DFT (PBEsol) predicts that monoclinic iridium telluride IrTe2 (space group C2/m, #12) has a shortest nearest-neighbor distance of 2.605 Å. optB86b-vdW gives a two-dimensional crystal of monoclinic SnTiS2Se2 (space group P2/m, #10) (1-layer slab) a calculated band gap E_g of 0.00 eV.